DFT results

formula  symmetry  functional  r2SCAN-calculated gap including spin-orbit effects [eV]
orthorhombic CsNa2BS3  Pmmn, no. 59  r²SCAN with spin–orbit coupling  2.80
grandidierite MgAl3SiO6(BO3)  -  r²SCAN with spin–orbit coupling  5.58